Computed values

Formula  Symmetry  Functional  1D u_rms(Li) at 298 K [Å]  1D u_rms(Al) at 298 K [Å]  1D u_rms(Se) at 298 K [Å]
lithium aluminum diselenide  #33  DFT-r2SCAN  0.152  0.105  0.112